Computed values

Sn in place of one Ti atom 5.1 Å below the Si/Ti-terminated Ti5Si3(0001) surface by rev-vdW-DF2 => z(Sn) − z(top atoms of clean surface) -5.10 Å, off-site relaxation distance of tin 0.15 Å, nearest-neighbor Sn–Si distance 2.71 Å, nearest-neighbor Sn–Ti distance 3.01 Å, AIM atomic charge q_Sn -0.33 e, max. host atom displacement 0.31 Å
gaseous SeO2Cl2, name: dichlorodioxoselenium by binary-encounter-Bethe (BEB) theory on G0W0 levels//ωB97X-D3(BJ) (remark: this method missed its lab check) => total electron ionization (EI) cross-section maximum 12.2 Å²
(101) surface of α-cristobalite SiO2 with 4.9 Q³ silanols/nm², band of the Hf-O stretch of O bonded to Hf and Si (mixed with the Hf-O stretch of OH bonded to Hf; one mode per cell) at the reacting site after the step Hf-O-H* + SiH(NMe2)3 → Hf-O-SiH(NMe2)2* + HNMe2 (earlier: HfCl4 binds at O-H and loses Cl as HCl, then H2O replaces the grafted group's Cl with OH, releasing HCl (three times)), cell covering 1.6 square nanometres by rev-vdW-DF2 (remark: such values missed their lab check in r2SCAN+rVV10; the product may have lower forms; less sure, as it couples to atoms that were held) => harmonic vibrational frequency 543 1/cm
orthorhombic Sb2Se3 [Pnma], Rh atom occupying a Sb lattice site, Wyckoff position 4c, coordinated by 5 Se at an average distance of 2.84 Å by DD-RSH-CAM (remark: less sure for a partly filled d or f shell) => (0/-) CTL above the VBM 0.98 eV, (0/-) CTL below the CBM 0.39 eV
gas-phase dissociation Si(OMe)3(acac) → Si(OMe)3 + acac, acac: acetylacetonato by r²SCAN-D4//ωB97X-D3(BJ) (remark: not checked against measurements) => bond dissociation energy D_0 4.20 eV
diffusion of the pair of substitutional S and a vacancy on Al sites along the coincidence interface of Al3Sc(111) with two sheets of graphene, 3:16 surface unit cell match, twist angle 30°, graphene strain 1.8% and 1.8% by RPBE+D4 (remark: the same calculation in r2SCAN missed its lab check; an idealized interface) => ΔE_seg (reference: same defect in bulk Al3Sc, negative = segregation favored) -2.14 eV
alpha-Al2O3 [R-3c], C on Al's site next to Zn on Al's site, charge +1, spin 1/2, about C1 symmetry, nucleus: O with 4 Al at 1.84 to 1.98 Å, 2.63 Å from the atom with the most spin by hybrid DFT (HSE06) => oxygen-17 hyperfine interaction tensor eigenvalue closest to zero 1.96 MHz, intermediate-magnitude principal value of the ¹⁷O hyperfine tensor 2.00 MHz, ¹⁷O A-tensor eigenvalue of largest magnitude -9.54 MHz, core contribution to the ¹⁷O Fermi contact term 2.84 MHz
HfZrO4 [Pc], Al on Hf's site next to La on Zr's site, polar orthorhombic phase, Hf and Zr in alternate (001) planes, charge -1, spin 1/2, about C1 symmetry, nucleus: O with 2 Zr at 2.05 to 2.16 Å and 1 Hf at 2.12 Å, 4.57 Å from the atom with the most spin by hybrid DFT (HSE06) (remark: this charge is never the stable one) => a_iso(¹⁷O) -2.38 MHz, ¹⁷O dipolar hyperfine coupling T (A∥ = a_iso + 2T) -2.80 MHz, eQV_zz/h at the ¹⁷O nucleus 1.70 MHz, EFG asymmetry (Vxx − Vyy)/Vzz 0.64, atomic spin population (Voronoi partitioning) 0.015 electrons, p-projected spin magnetization within the atom's PAW sphere 0.013 electrons